adsorbed Ru cluster of size n = 5 on an isolated MoS2 monolayer with a 1/16 fraction of S vacancies in its top S plane, lowest form found, unreacted with the surface | PBEsol (remark: the same calculation in r2SCAN+rVV10 missed its lab check; each separated part has a vacancy of its own; rests on an intact structure that is metastable against reacting with the surface) | binding energy of one atom to the rest of the adsorbed cluster, relative to an isolated adatom (positive if bound) 0.56 eV
bare Cu(111), reaction AlMe2(OiPr) → C5H12AlO* + H* (by C-H scission; AlMe2(OiPr) = isopropoxodimethylaluminium) at a full inhibitor layer of acetic acid (bound by AcOH → C2H3O2* + ½ H2; 6.7 per nm²), less one molecule per cell,, 1.48 nm² cell, gas at 10 Pa | transition-state theory on r²SCAN+rVV10 (remark: not checked against measurements; assumes that the H is carried off; the inhibitors move aside, over an unknown barrier; with estimated vibrations) | base-10 logarithm of the per-site net rate in s⁻¹ at 150 °C, assuming no competing reactions -4.1 | base-10 logarithm of the per-site net rate in s⁻¹ at 250 °C, assuming no competing reactions -2.2 | base-10 logarithm of the per-site net rate in s⁻¹ at 350 °C, assuming no competing reactions -2.0
gas-phase reaction GaMe2(OiPr) → GaMe(OiPr) + Me | r²SCAN-D4//PBE0-D3(BJ) (remark: not checked against measurements) | bond dissociation energy at 298 K (as an enthalpy) 287.3 kJ mol⁻¹
NaCl-type GaN with 4.17% Ca and 2.08% Ta substitution on the cation sublattice, stress-free, one quasi-random Ga45Ca2TaN48 cell | HSE06 on r²SCAN+rVV10 geometries (remark: not checked against measurements) | VBO vs. wurtzite phase, anion-site alignment 0.11 eV | CBM relative to wurtzite CBM (aligned at the anions) -1.21 eV
AlMe3 adsorbed on the bare ruthenium (10-10) surface, coverage 1.09 per nm², intact | r²SCAN+rVV10 (remark: partly dissociated, with a bond stretched by over 18%; at best metastable, as a reacted form is lower in r2SCAN+rVV10) | deformation energy of the substrate 0.15 eV | ΔE_def of the adsorbate 3.12 eV | interaction energy between the distorted adsorbate and distorted surface -6.22 eV | change in nonlocal dispersion energy on adsorption -0.59 eV
gaseous C6H5Cl, name: chlorobenzene | ωB97M-V//ωB97X-D3(BJ) (remark: not checked against measurements; the ion is at best metastable) | adiabatic electron affinity (AEA) with a strongly stretched anion geometry -0.36 eV | VDE (pronounced bond lengthening in the anion) 2.47 eV
zinc-blende Si0.5Ge0.5, nearest-neighbor P(Ge)–V(Si) pair, an ordered alloy, charge 0, spin 1/2, about Cs symmetry, nucleus: Ge with 3 Si at 2.40 Å, with the most spin | HSE06 | spin-up minus spin-down electron count in the atom's Voronoi cell 0.449 electrons | site-projected net spin of s character (PAW sphere) 0.051 electrons | p-orbital spin population in the atom's PAW sphere 0.203 electrons | d-orbital spin population in the atom's PAW sphere -0.001 electrons
gas-phase dissociative ionization e⁻ + ZnEt2(SMe2) → ZnEt(SMe2) + C2H5⁺ + 2 e⁻ | r²SCAN-D4//ωB97X-D3(BJ) (remark: not checked against measurements) | thermochemical reaction threshold ΔE(0 K) 10.88 eV
gas-phase dissociative ionization e⁻ + AuMe(CO) → Au(CO) + CH3⁺ + 2 e⁻ | B2GP-PLYP-D3(BJ)//ωB97X-D3(BJ) (remark: not checked against measurements) | thermochemical reaction threshold ΔE(0 K) 13.26 eV
clean Rh(111), O atom (in CO; bonded to C) of the adsorbed product of the step CoCp(CO)2 → Co(C5H5)(CO)* + CO*, coverage 1.01 per nm² | r²SCAN on r²SCAN+rVV10 geometries (remark: the product may have lower forms) | Q_Bader of O (ground state) -1.13 e | Bader charge of O with the core hole (hole charge included) -0.74 e | core-hole-induced increase in the adsorbate's Bader electron count (overestimates CT) 0.90
monoclinic (P21/c) HfO2 with Al on 12.5% of the cation sites and compensating vacancies on 3.12% of the O sites, stress-free, one quasi-random Hf28Al4O62 cell | PBEsol (remark: not checked against measurements; a more distorted form of the stress-free polar phase is lower) | energy relative to the polar orthorhombic Pca2_1 phase -64.2 meV per formula unit
amorphous InGaZnO4 with 6.9×10¹⁴ OH/cm², reaction O-H* + O-AlCl2* → (O)2AlCl* + HCl (later ligand exchange; following O-H* + AlCl3 → O-AlCl2* + HCl; the grafted Al is bonded to one O and one OH of the surface), 1.16 nm² cell | rev-vdW-DF2//r²SCAN+rVV10 (remark: r2SCAN+rVV10 missed its lab check on barriers; may be largely strain; one patch of a glass that a learned potential made; other bonds change too; the products lie above the transition state; the saddle covers only part of the step) | overall energy barrier including desorption (largest rise from any state to a later one) 1.63 eV